DFT results

Crystal  Symmetry  Method  Remark  Formation energy [eV per atom]
cubic KBaP  F-43m  MS2  doubtful: it includes the strain energy of another functional's geometry  -0.8